{"compound": "bare (101̄0)-oriented GaN surface", "system": "ordered monolayer of the phosphonic acid C11H26NO3P (R-PO(OH)2 → RPO3H* + H*, R = 11-aminoundecyl, H* on a surface anion), coverage 4.06 molecules nm⁻², 2 per surface cell", "method": "r²SCAN+rVV10 on rev-vdW-DF2 geometries", "remark": "this kind of calculation missed its lab check; such changes were mostly too negative; protons moved, so the layer isn't quite the equation's product", "change in work function on coating (the step in the vacuum level, with no band bending) [eV]": 0.37}
{"compound": "bare monoclinic ZrO2(001)", "system": "ordered monolayer of the phosphonic acid C6H7O3P (R-PO(OH)2 → RPO3H* + H*, R = phenyl, H* on a surface anion), 3.73 molecules per nm², 1 per cell", "method": "BEEF-vdW on rev-vdW-DF2 geometries", "remark": "this kind of calculation missed its lab check; such changes were mostly too negative; the surface may rebuild to a lower form; includes a rearrangement of the surface", "change in work function on coating (the step in the vacuum level, with no band bending) [eV]": -1.39}
{"compound": "bare Ir(111) surface", "system": "ordered monolayer of the phosphonic acid C11H25O4P (R-PO(OH)2 → RPO3H* + ½ H2, R = 11-hydroxyundecyl), coverage 3.93 molecules nm⁻², 1 per surface cell", "method": "optB88-vdW on rev-vdW-DF2 geometries", "remark": "this kind of calculation missed its lab check; such changes were mostly too negative; noisy by about 0.05 eV", "change in work function on coating [eV]": -1.87}
{"compound": "uncovered (110) surface of TiO₂ with the rutile structure", "system": "ordered monolayer of the thiol C6H6S (R-SH → RS* + H*, R = phenyl, H* on a surface anion), coverage 3.49 molecules nm⁻², 2 per surface cell", "method": "BEEF-vdW on rev-vdW-DF2 geometries", "remark": "this kind of calculation missed its lab check; sensitive to the slab's thickness; such changes were mostly too negative; protons moved, so the layer isn't quite the equation's product", "change in work function on coating (the step in the vacuum level, with no band bending) [eV]": -0.98}
{"compound": "bare Re(0001) surface", "system": "ordered monolayer of the amine C10H6F17N (R-NH2 → RNH2*, R = 1H,1H,2H,2H-perfluorodecyl), coverage 2.54 molecules nm⁻², 1 per surface cell", "method": "optB88-vdW on rev-vdW-DF2 geometries", "remark": "this kind of calculation missed its lab check; such changes were mostly too negative; noisy by about 0.05 eV", "change in work function on coating [eV]": -1.30}
{"compound": "uncovered (110) surface of GeO₂ with the rutile structure", "system": "ordered monolayer of the alcohol C8H18O (R-OH → RO* + H*, R = octyl, H* on a surface anion), coverage 3.74 molecules nm⁻², 2 per surface cell", "method": "r²SCAN+rVV10 on rev-vdW-DF2 geometries", "remark": "this kind of calculation missed its lab check; sensitive to the slab's thickness; such changes were mostly too negative; protons moved, so the layer isn't quite the equation's product", "change in work function on coating (the step in the vacuum level, with no band bending) [eV]": -2.37}
{"compound": "bare Ru(0001) surface", "system": "ordered monolayer of the phosphonic acid C10H6F17O3P (R-PO(OH)2 → RPO3H* + ½ H2, R = 1H,1H,2H,2H-perfluorodecyl), coverage 3.17 molecules nm⁻², 2 per surface cell", "method": "rev-vdW-DF2", "remark": "this kind of calculation missed its lab check; such changes were mostly too negative", "change in work function on coating [eV]": -0.55}
{"compound": "bare Pt(111)", "system": "ordered monolayer of the phosphonic acid C11H23O3P (R-PO(OH)2 → RPO3H* + ½ H2, R = undec-10-enyl), 3.75 molecules per nm², 1 per cell", "method": "rev-vdW-DF2", "remark": "this kind of calculation missed its lab check; such changes were mostly too negative", "change in work function on coating [eV]": -1.62}
{"compound": "bare (100)-oriented MgO surface", "system": "ordered monolayer of the thiol C12H26S (R-SH → RS* + H*, R = dodecyl, H* on a surface anion), coverage 4.55 molecules nm⁻², 2 per surface cell", "method": "BEEF-vdW on rev-vdW-DF2 geometries", "remark": "this kind of calculation missed its lab check; such changes were mostly too negative; protons moved, so the layer isn't quite the equation's product", "change in work function on coating (the step in the vacuum level, with no band bending) [eV]": 0.58}
{"compound": "fully OH-capped 4H-SiC(0001) surface, one OH per topmost Si", "system": "ordered monolayer of the silanetriol C11H26O3Si (O-H* + R-Si(OH)3 → O-Si(OH)2R* + H2O, R = undecyl), coverage 4.88 molecules nm⁻², 2 per surface cell", "method": "optB88-vdW on rev-vdW-DF2 geometries", "remark": "this kind of calculation missed its lab check; on the hexagonally stacked one of this polytype's two terraces; such changes were mostly too negative; the silanes aren't cross-linked; the uncoated slab has two close forms, which differ in work function", "change in work function on coating (the step in the vacuum level, with no band bending) [eV]": 0.64}
{"compound": "bare Au(111) surface", "system": "ordered monolayer of the amine C8H19N (R-NH2 → RNH2*, R = octyl), coverage 4.58 molecules nm⁻², 1 per surface cell", "method": "r²SCAN+rVV10 on rev-vdW-DF2 geometries", "remark": "this kind of calculation missed its lab check; such changes were mostly too negative; without the herringbone reconstruction", "change in work function on coating [eV]": -2.75}
{"compound": "pristine (11̄02) face of the α polymorph of Al₂O₃", "system": "ordered monolayer of the alcohol C8H18O (R-OH → RO* + H*, R = octyl, H* on a surface anion), coverage 2.74 molecules nm⁻², 2 per surface cell", "method": "BEEF-vdW on rev-vdW-DF2 geometries", "remark": "this kind of calculation missed its lab check; such changes were mostly too negative", "change in work function on coating (the step in the vacuum level, with no band bending) [eV]": -0.46}
{"compound": "bare Ag(111)", "system": "ordered monolayer of the phosphonic acid C10H6F17O3P (R-PO(OH)2 → RPO3* + H2, R = 1H,1H,2H,2H-perfluorodecyl), 2.78 molecules per nm², 1 per cell", "method": "optB88-vdW on rev-vdW-DF2 geometries", "remark": "this kind of calculation missed its lab check; such changes were mostly too negative; noisy by about 0.05 eV", "change in work function on coating [eV]": 2.02}
{"compound": "bare Co(0001)", "system": "ordered monolayer of the carboxylic acid C11H5F17O2 (R-COOH → RCOO* + ½ H2, R = 1H,1H,2H,2H-perfluorodecyl), 3.81 molecules per nm², 2 per cell", "method": "rev-vdW-DF2", "remark": "this kind of calculation missed its lab check; such changes were mostly too negative", "change in work function on coating [eV]": 0.66}
{"compound": "bare hexagonal La₂O₃(0001)", "system": "ordered monolayer of the amine C4H11N (R-NH2 → RNH2*, R = butyl), coverage 3.74 molecules nm⁻², 2 per surface cell", "method": "rev-vdW-DF2", "remark": "this kind of calculation missed its lab check; such changes were mostly too negative", "change in work function on coating (the step in the vacuum level, with no band bending) [eV]": -1.20}
{"compound": "bare Al(111) surface", "system": "ordered monolayer of the carboxylic acid C13H26O2 (R-COOH → RCOO* + ½ H2, R = dodecyl), coverage 4.15 molecules nm⁻², 2 per surface cell", "method": "rev-vdW-DF2", "remark": "this kind of calculation missed its lab check; such changes were mostly too negative; a thicker slab binds a little more weakly", "change in work function on coating [eV]": -1.57}